Computed values

compound; symmetry; theory; result
Cr2Pd9Sn; P4/mmm; r2SCAN; "5p orbital population per Sn atom (occupied states) 2.4; Sn 5p-band center vs. EF (occupied states) -4.38 eV"
MgNi2Sc2; No. 71; r2SCAN; "3d orbital population per Sc atom (occupied states) 2.0; Sc 3d-band center vs. EF (occupied states) -1.82 eV; 3d orbital population per Ni atom (occupied states) 8.9; Ni 3d-band center vs. EF (occupied states) -2.09 eV"
ordered Cs0.5K0.5BF4; No. 166; r2SCAN; "2p orbital population per F atom (occupied states) 5.6; occupied F 2p band centre relative to the VBM -1.66 eV"
GeIr2Sr2; No. 15; r2SCAN; "5d orbital population per Ir atom (occupied states) 8.4; Ir 5d-band center vs. EF (occupied states) -2.43 eV; 4s orbital population per Ge atom (occupied states) 1.6; Ge 4s-band center vs. EF (occupied states) -8.98 eV; 4p orbital population per Ge atom (occupied states) 3.1; Ge 4p-band center vs. EF (occupied states) -3.36 eV"
C9H14N2O4Pt; No. 2; r2SCAN+rVV10; "2p orbital population per N atom (occupied states) 3.7; occupied N 2p band centre relative to the VBM -6.12 eV; 1s orbital population per H atom (occupied states) 0.7; occupied H 1s band centre relative to the VBM -5.59 eV; 5d orbital population per Pt atom (occupied states) 8.5; occupied Pt 5d band centre relative to the VBM -1.13 eV"
C10H10Cl10Cu3N2; P-1; r2SCAN+rVV10; "2p orbital population per C atom (occupied states) 2.6; occupied C 2p band centre relative to the VBM -5.56 eV; 3p orbital population per Cl atom (occupied states) 5.4; occupied Cl 3p band centre relative to the VBM -2.37 eV"
HfNbTa2; No. 71; r2SCAN; "5d orbital population per Hf atom (occupied states) 3.0; Hf 5d-band center vs. EF (occupied states) -1.63 eV; 5d orbital population per Ta atom (occupied states) 4.0; Ta 5d-band center vs. EF (occupied states) -1.56 eV; 4d orbital population per Nb atom (occupied states) 4.4; Nb 4d-band center vs. EF (occupied states) -1.54 eV"
Ba2PdAu4Ge3; P-4m2; r2SCAN; "5p orbital population per Ba atom (occupied states) 6.0; Ba 5p-band center vs. EF (occupied states) -13.35 eV; 4d orbital population per Pd atom (occupied states) 9.5; Pd 4d-band center vs. EF (occupied states) -2.07 eV; 5d orbital population per Au atom (occupied states) 9.6; Au 5d-band center vs. EF (occupied states) -4.77 eV"
Al4CoRu3; No. 139; r2SCAN; "3d orbital population per Co atom (occupied states) 8.0; Co 3d-band center vs. EF (occupied states) -1.45 eV; 4d orbital population per Ru atom (occupied states) 7.6; Ru 4d-band center vs. EF (occupied states) -2.19 eV; 3p orbital population per Al atom (occupied states) 2.0; Al 3p-band center vs. EF (occupied states) -3.78 eV"
Ba2ErBiO6; C2/m; r2SCAN; "6p orbital population per Bi atom (occupied states) 1.1; occupied Bi 6p band centre relative to the VBM -3.55 eV; 2p orbital population per O atom (occupied states) 5.1; occupied O 2p band centre relative to the VBM -1.36 eV"
CsLaSe3Sn; No. 11; r2SCAN+rVV10; "5p orbital population per Cs atom (occupied states) 6.0; occupied Cs 5p band centre relative to the VBM -8.56 eV; 5d orbital population per La atom (occupied states) 1.8; 4f orbital population per La atom (occupied states) 0.2; occupied La 4f band centre relative to the VBM -1.30 eV; 5s orbital population per Sn atom (occupied states) 1.7"
InNiSn; No. 216; r2SCAN; "3d orbital population per Ni atom (occupied states) 8.9; Ni 3d-band center vs. EF (occupied states) -1.98 eV; 5s orbital population per In atom (occupied states) 1.2; In 5s-band center vs. EF (occupied states) -6.02 eV; 5p orbital population per In atom (occupied states) 2.1; In 5p-band center vs. EF (occupied states) -3.95 eV"
BiFeSbO6; P312; r2SCAN+U; "6s orbital population per Bi atom (occupied states) 1.6; Bi 6s-band center vs. EF (occupied states) -8.55 eV; 6p orbital population per Bi atom (occupied states) 1.2; Bi 6p-band center vs. EF (occupied states) -4.49 eV; 3d orbital population per Fe atom (occupied states) 5.6; Fe 3d-band center vs. EF (occupied states) -5.91 eV"
C6H11NO2; P-1; r2SCAN+rVV10; "2p orbital population per N atom (occupied states) 3.9; occupied N 2p band centre relative to the VBM -6.77 eV"
C14H18Cl2N2Pd; No. 2; r2SCAN+rVV10; "2p orbital population per C atom (occupied states) 2.8; occupied C 2p band centre relative to the VBM -4.89 eV; 3p orbital population per Cl atom (occupied states) 5.6; occupied Cl 3p band centre relative to the VBM -1.70 eV"
GaIn8Mg2; No. 123; r2SCAN; "5s orbital population per In atom (occupied states) 1.3; In 5s-band center vs. EF (occupied states) -4.96 eV; 5p orbital population per In atom (occupied states) 2.0; In 5p-band center vs. EF (occupied states) -3.48 eV; 4s orbital population per Ga atom (occupied states) 1.2; Ga 4s-band center vs. EF (occupied states) -5.74 eV"